Calculations on a neutral vacant Cd site in Cd1 Ga1 In1 O4 (space group Cm) (28-atom supercell, elemental reference states) with r2SCAN yield an energy of formation of 5.35 eV.
Calculations on a sheet of In5GaTeSe5 (space group Cm) (2 layers) with PBEsol+D3(BJ) yield a computed bandgap of 0.93 eV.
Calculations on Mg2 Pd3 Sn3 (11-20) (space group P6_3/mcm) (film 7.9 angstroms in thickness) with r2SCAN yield a vacuum work function of 4.64 eV.
With PBEsol, we obtain for neutral N at an interstitial site in In1 Ir2 O6 (space group P-31m) (27-atom supercell, elemental reference states) (remark: doubtful) an energy of formation of 2.17 eV.
Calculations on Ag2 La3 Zn1 (space group P4/mmm) with HSE06 yield a computed bandgap of 0.00 eV.
Calculations on Ti substituting for Nb (site 2 of 2) in NbSe2 (space group P63/mmc) (25% Ti) with GFN1-xTB (tight binding) (remark: doubtful: it relaxed to a cell whose proportions differ from the given one's by over 8%) yield a near-Fermi-level density of states (DOS, window half-width ≈ 0.4 eV) of 1.068 states/eV per atom.
Calculations on Fe1 Ga6 Y2 (space group Fm-3m) with PBEsol+DMFT yield a maximum long-time d-shell magnetic moment in the paramagnetic phase of 1.015 Bohr magnetons, a largest instantaneous d-shell magnetic moment of 1.886 Bohr magnetons and a mass enhancement m*/m of 1.722.
Calculations on a neutral Sc vacancy (8-fold site) in Sc4Pd2AgIn (space group R-3m) (32-atom cell) with r2SCAN yield an average displacement of first-nearest-neighbor atoms away from the defect site of -0.279 Å and a greatest distance moved by any host atom of 0.952 Å.
With HSE06, we obtain for a (001) film of Fe2PdNi6 (about 7 Å thick (on the ordered crystal's own axes), with Pt for the outermost Ni) (remark: doubtful: the cells may be in different spin or electronic states, so their differences needn't come from the stated change) a vacuum work function of 4.55 eV.
Calculations on In1 Sn3 (100) (space group I4/mmm) (film 9.3 angstroms in thickness) with HISS yield a vacuum work function of 4.09 eV.
With PBEsol, we obtain for a neutral vacant Ti site (site 2 of 4) in Nb1 Ti9 Zn2 (space group P4/mmm) (24-atom supercell, elemental reference states) an energy of formation of 2.14 eV.
With vdW-DF3-opt2, we obtain for a neutral vacant Au site in Au2 Ir1 Sc1 (space group P4/mmm) (32-atom supercell, elemental reference states) (remark: doubtful: it includes the strain energy of another functional's geometry) an energy of formation of 1.65 eV.
With PBEsol, we obtain for juangodoyite Na2CuC2O6 a largest on-site spin moment of 0.589 Bohr magnetons.
With LAK, we obtain for As4 Cd4 Ge3 P4 Si1 (space group P1) (remark: doubtful: it includes the strain energy of another functional's geometry) a formation energy per atom of -0.19 eV atom⁻¹.
With HSE06, we obtain for In1 P1 S2 Se2 (100) (space group C2) (film 11.8 angstroms in thickness) a computed minimum direct energy gap of 2.636 eV.
With r2SCAN, we obtain for Cl substituting for O (3-fold site) in Mn5O8 (space group R-3m) (1 in 16) (remark: doubtful: the cells may differ in a second way, such as a distortion that only some of them made, so their differences needn't come from the stated change) an energy of substitution of 1.01 eV.
Calculations on Gd incorporated on the Th sublattice in Ca1 Rb2 Se4 Th1 (space group P2/m) (1 in every 4 substituted) with SevenNet-0 (machine-learned potential) yield an energy of substitution of 0.55 eV.
Calculations on Pb incorporated on the Cd sublattice in chalcopyrite cadmium tin phosphide (space group I-42d) (1 in every 8 substituted) with LDA (remark: doubtful: it includes the strain energy of another functional's geometry) yield an energy of substitution of 1.64 eV.
With r²SCAN+rVV10, we obtain for Br substituting for I (3-fold site) in SrIn2I4 (space group C2/m) (1 in 20) an a of 15.25 Å, a lattice constant b of 4.726 Å, a c of 10.32 Å, an average distance from the dopant site to its 3 nearest neighbors of 3.053 Å and a ΔV_atom/V_atom of -0.316 %.
With r2SCAN, we obtain for Fe1 Mn4 Ta5 (110) (space group P4/mmm) (film 6.4 angstroms in thickness) a near-Fermi-level density of states (DOS, window half-width ≈ 0.2 eV) of 0.721 states/eV per atom, a spin polarisation near the Fermi level of -34.25 % and a largest on-site spin moment of 2.829 Bohr magnetons.
With SevenNet-l3i5 (machine-learned potential), we obtain for Cs4 Hg1 P2 (11-20) (space group R-3m) (film 9.2 angstroms in thickness) a surface energy per unit area of 0.09 J/m2.
Calculations on La substituting for Ba in BaPd5 (space group P6/mmm) (1 in 6) with HSE06 yield a near-Fermi-level density of states (DOS, window half-width ≈ 0.4 eV) of 0.626 states/eV per atom.
With PBEsol, we obtain for a neutral vacant Sr site (next to 3 Ca and 9 Sr) in Ca5 Sr3 (space group R-3m) (cell size N_atoms = 32) a near-Fermi-level density of states (DOS, window half-width ≈ 0.4 eV) of 1.231 states/eV per atom.
Calculations on a neutral Rh-on-Al antisite defect (site 4 of 4) in Al7 Ni5 Rh2 (space group P2/m) (28-atom supercell, elemental reference states) with SevenNet-0 (machine-learned potential) yield an energy of formation of 0.99 eV.